DFT results

| Compound | Symmetry | Functional | Magnetization M [Bohr magnetons per atom] |
|---|---|---|---|
| KBi2 | Fd-3m | r2SCAN+rVV10 | 0.00 |
| NaO5TiV | #9 | r²SCAN | 0.00 |
| Ga5PdSr3 | #189 | GGA-PBEsol | 0.00 |
| Cs2TeO3 (cesium tellurite) | #164 | r²SCAN | 0.00 |
| I4TeTl6 | #128 | r²SCAN | 0.00 |
| Ge3Ra | #194 | r²SCAN | 0.00 |
| In4KNa3O8 | #166 | r²SCAN | 0.00 |
| FK5La4O16Si4 | #82 | r²SCAN | 0.00 |
| ZnAs | F-43m | r2SCAN+rVV10 | 0.00 |
| KNi2CoO6 | C2/m | r2SCAN+U | 0.00 |
| B4Rh2ScY | #31 | GGA-PBE | 0.00 |
| AlGaO4Sr | #1 | r²SCAN | 0.00 |